First-principles data

At the B3LYP-D4/C-PCM with no outer waters level, aqueous [Zn(CH4N2S)(H2O)5]²⁺ (octahedral, singlet, ligand bound by 1 S; ligand, in any protonation state: thiourea) shows a Zn–S(ligand) bond length of 2.429 Å, a shortest Zn–Ow bond distance of 2.150 Å and a max. zinc–water bond length r(Zn–Ow) of 2.176 Å.